DFT results

Compound  Symmetry  System  Method  Remark  Height of the highest saddle point above the substitutional configuration of the diffusing atom [eV]
cubic W  Pm3̄n, No. 223  Pd hopping between interstitial positions  RPBE on r2SCAN geometries  the same calculation in r2SCAN missed its lab check  6.97